1. ordered MgSn0.5Ge0.5P2 [I-4, tetragonal], (211) surface plane: DFT-r2SCAN specific surface energy 0.90 J/m^2
2. thortveitite-type zinc pyrovanadate, substitutional Ti impurity at the vanadium site (Ti_V): the study of a defect (r2SCAN, against HSE06's band edges, with one trapped carrier's self-interaction removed) defect formation energy at mid-gap under the most favorable growth conditions 1.02 eV, formation energy of the defect on its preferred site (Fermi level at midgap, most favourable chemical potentials) 1.02 eV
3. HfTaB3 [Cmcm, orthorhombic]: DFT-r2SCAN net spin moment 0.00 Bohr magnetons per atom
4. thallium tungstate [P-3m1, trigonal], (10-11) surface plane: DFT-r2SCAN (remark: perhaps lowered by a distortion) specific surface energy 0.13 J/m^2